hcp Ru (101̄1)[12̄10] symmetric tilt grain boundary containing P, solute in its most stable interstitial site, area per solute 0.66 nm² / r2SCAN (remark: this method missed its lab check) / segregation energy from a substitutional site in bulk Ru (negative if bound) 0.84 eV